DFT results

compound; symmetry; functional; remark; mixing energy relative to Mg2Ge and Ba2Ge in the Fm-3m structure [meV per atom]
Ba3Mg5Ge4; P-43m; PET-OMAD-S (machine-learned potential); doubtful: the cell and its end members may not have kept one structure; 77.99